Simulation summary

DFT (r2SCAN) predicts that Pb₂HgBr₆ [R3̄] has a hole mass in the heaviest direction of 2.48 mₑ, a holes' distance to the next band at their edge of 0.24 eV, an electrons' least distance to the next band, among the states near their edge of 0.86 eV, a holes' least distance to the next band, among the states near their edge of 0.04 eV, a mean mass of the heavier carrier in r2SCAN of 3.50 mₑ and a ratio of the heavier carrier's mean mass to the lighter one's in r2SCAN of 1.52.
r2SCAN+rVV10 gives Cs₂Cu₂SnTe₄ [C222] a net moment of 0.00 μB per atom.
r2SCAN+rVV10 predicts that CsTiOF₃ [Pmmm] has an energy of formation of -3.46 eV per atom.
r2SCAN with independent particles and HSE06's gap, where absorption reaches 1 per μm predicts that CaTiGeO₅ [P2₁/c] (remark: by direct transitions alone, 0.12 eV above the indirect gap) has a photon energy at which absorption reaches 1 per μm of 4.73 eV.
r2SCAN+rVV10 gives Cs₂Hg₃Ge₂S₈ [P1̄] a mean electron mass of 0.36 electron masses.
r2SCAN+rVV10 predicts that K2TlTe6 [Imm2] has a net moment of 0.00 μB per atom.
r2SCAN+rVV10 predicts that Tl₃TaTeS₃ [R3m] has a density of 6.96 g/cm³ and a cohesive energy of 4.07 eV/atom.
r2SCAN, averaged at 300 K predicts that Ruddlesden-Popper Sr₂SnO₄ [I4/mmm] has a mean hole mass of 1.63 mₑ.
r2SCAN, from the optical spectrum gives PdTe [Fm3̄m] a plasma energy of the free electrons of 8.59 eV.
hybrid DFT (HSE06) gives PbCO3 [R3m] a calculated band gap of 4.82 eV. In experiments on PbCO3 (Pnma), the band gap is 4.4 eV.
r2SCAN+rVV10 predicts that BaCdTe2 [Pnma] has a net moment of 0.00 μB per atom.
hybrid DFT (HSE06) predicts that KYSi [P4/nmm] has a calculated band gap of 1.07 eV.
RPBE predicts that Ti3O4 [I4/mmm] (compare: mixture) has a volume in RPBE of 10.34 Å³ per atom and a formation energy in RPBE of -2.562 eV per atom.
DFT (r2SCAN) gives Na₃Li₄Cu₁₀ [P4/mmm] a volume of 17.4 Å³ per atom.
r2SCAN+rVV10 predicts that Cr₂S₂ICl [Pmm2] has a hole mass in the heaviest direction of 5.12 mₑ, a holes' distance to the next band at their edge of 0.19 eV, an electrons' least distance to the next band, among the states near their edge of 0.02 eV and a holes' least distance to the next band, among the states near their edge of 0.00 eV.
r2SCAN+rVV10, averaged at 300 K predicts that SnI2 [C2/m] has a mean hole mass of 0.71 mₑ.
DFT (r2SCAN) gives MgTcB₄ [Immm] an energy of formation of -0.29 eV per atom.
a learned potential, quasi-harmonic to first order, on a structure that the potential relaxed and DFT didn't gives In4Te3 [I-43d] a mean linear thermal expansion at 300 K by a learned potential of 25.8 10⁻⁶/K, a mean Grüneisen parameter at 300 K by a learned potential of 2.20, a thermal pressure coefficient at 300 K by a learned potential of 3.06 MPa/K, a thermal expansion along a at 300 K by a learned potential of 25.8 10⁻⁶/K, a thermal expansion along b at 300 K by a learned potential of 25.8 10⁻⁶/K and a thermal expansion along c at 300 K by a learned potential of 25.8 10⁻⁶/K.
DFT (r2SCAN) gives Sr2BeO3 [Cmce] a density-of-states mass of the electrons of 0.72 mₑ, an electron mass in the lightest direction of 0.45 mₑ, an electron mass in the heaviest direction of 1.42 mₑ, an electrons' distance to the next band at their edge of 0.31 eV, a density-of-states mass of the holes of 2.71 mₑ and a hole mass in the lightest direction of 1.04 mₑ.
r2SCAN+rVV10 predicts that NbS2Br2 [C2/m] has a density-of-states mass of the electrons of 1.34 mₑ, an electron mass in the lightest direction of 0.79 mₑ, an electron mass in the heaviest direction of 2.78 mₑ, an electrons' distance to the next band at their edge of 0.65 eV, a density-of-states mass of the holes of 4.84 mₑ and a hole mass in the lightest direction of 1.35 mₑ.
hybrid DFT (HSE06) predicts that LiLaS₂ [R3̄m] has a calculated band gap of 2.93 eV.
DFT (r2SCAN) gives K₂CaSiO₄ [I4̄] a density of 2.65 g/cm³ and a cohesive energy of 5.15 eV/atom.
DFT (r2SCAN) gives Nb₃Mo₂ [I4/mmm] a volume of 16.9 Å³ per atom.
vdW-DF3-opt2 predicts that LiMoN2 [R3m] has a net moment of 0.00 μB per atom.